Computed values

1. rhombohedral KLiTa2O6 (space group R32): DFT (PBEsol) volume 12.0 Å³ per atom